{"compound": "monoclinic P21/c Hf0.5Zr0.5O2 (001) film sandwiched between short-circuited Mo(110) electrodes", "system": "8 cation planes thick, ordered alloy, clamped to the polar phase's lattice, twofold axis a along the polar phase's long axis, bcc Mo strained to fit the film, abrupt single-domain model, at the narrower of its two interfaces", "method": "r²SCAN+rVV10", "remark": "not checked against measurements", "interface distance d from the film's terminal cations to the electrode's first atomic layer [Å]": 2.72, "rumpling of the electrode's first atomic plane [Å]": 0.57, "areal charge density σ of the nearer electrode half from Bader analysis [e/nm²]": 1.56, "average net Bader charge of the outermost O in the film [e]": -1.27, "maximum vertical offset Δz of the film's O from its outermost cations (positive toward the electrode) [Å]": 1.30}
{"compound": "a-TiO2 with an OH site density of 4.1 sites/nm²", "system": "trichloro(cyclopentadienyl)hafnium adsorbed, supercell area 1.46 nm², p_gas = 10 Pa", "method": "transition-state theory on optB88-vdW//r²SCAN+rVV10", "remark": "not checked against measurements; one patch of a glass that a learned potential made", "lg θ_eq for molecular adsorption at 250 °C, with no reactions considered": -0.3}